Computed values

compound  symmetry  system  theory  atomic volume [Å3/atom]
orthorhombic FeCoPtNi  Pmmm, orthorhombic  under an applied pressure of 3 GPa  MACE-MPA-0 (machine-learned potential)  12.4
hexagonal Ti3SeS2  P-6m2, hexagonal  +1% strain applied along the [0001] axis  DFT-PBE  15.7